Computed values

gallium nitride, Fe$_{Ga}$, charge -1, spin 2, about Cs symmetry, nucleus: Ga with 4 N at 1.91 to 1.97 Å, 3.18 Å from the atom with the most spin, mean of 2 alike; DD-PBE0 on HSE06 geometries (remark: the isotropic part lacks core polarization); isotropic ⁶⁹Ga hyperfine coupling a: 4.18 MHz; axial ⁶⁹Ga hyperfine coupling b (A∥ = a + 2b): 0.63 MHz